Computed values

crystal  system  theory  remark  E<sub>FS</sub> relative to isolated neutral passivated site + HF(g) [eV]
a Si dangling bond (backed by three O) near the interface of SiO2 on Si0.75Ge0.25(110) strained to Si  4.3 Å into the amorphous SiO2 from interface 2, total charge 0, reaction: Si-H + HF → Si-F + H2  DFT-r2SCAN  one path at one site in one model; the products have a lower arrangement; not checked against measurements  -1.21